Computed values

(101) surface of α-cristobalite SiO2 with 4.9 Q³ silanols per nm², reaction O-SiI3* + NH3 → O-SiI2(NH2)* + HI (co-reactant's ligand exchange; following O-H* + SiI4 → O-SiI3* + HI; the grafted Si is bonded to one O of the surface), cell area 1.63 nm² / transition-state theory on HSE06-D3(BJ)//r²SCAN+rVV10 (remark: r2SCAN+rVV10 missed its lab check on barriers) / log10(k/s⁻¹) from the adsorbed state at 300 °C 8.7 / log10(k/s⁻¹) from the adsorbed state at 400 °C 9.6
(111) surface of germanium with every outermost atom terminated by a single hydrogen atom, etch step (*Ge)GeBr3 + HF(g) + H2O(g) → *GeH + GeBr3F(g) + H2O(g) (HF breaking the last Ge-Ge back bond, with H2O as the proton's relay), cell area 1.25 nm² / transition-state theory on r²SCAN+rVV10 (remark: this method missed its lab check on barriers; a lower path may exist) / log10(k/s⁻¹) for barrier crossing from the adsorbed state at 25 °C -28.8 / log10(k/s⁻¹) for barrier crossing from the adsorbed state at 250 °C -11.6 / log10(k/s⁻¹) for barrier crossing from the adsorbed state at 600 °C -2.4
amorphous Si3N4 with 4.3 F and 4.3 NH per nm², etch step (*N)2(*NH)SiF + HF(g) + NH3(g) → (*N)2SiF2···*NH2 + NH3(g) (HF adding across the Si-N back bond (to *NH), with NH3 as the proton's relay), at the Si that starts bonded to F at 1.59, N at 1.69, N at 1.80 and N at 1.84 Å, 1.16 nm² cell / transition-state theory on rev-vdW-DF2//r²SCAN+rVV10 (remark: r2SCAN+rVV10 missed its lab check on barriers; its edge-sharing tetrahedra may be unusually reactive; one patch of a glass that a learned potential made; one site of one small amorphous model; other bonds change too; the surface is metastable, as it has a lower form) / log10(k/s⁻¹) for barrier crossing from the adsorbed state at 25 °C 3.6 / log10(k/s⁻¹) for barrier crossing from the adsorbed state at 250 °C 7.4 / log10(k/s⁻¹) for barrier crossing from the adsorbed state at 600 °C 9.4